CuCoSnS4 (Imma), T/K = 300 / r2SCAN / lattice thermal conductivity (a) 7.8 W/(m K) / lattice thermal conductivity (b) 7.4 W/(m K) / lattice thermal conductivity (c) 7.2 W/(m K)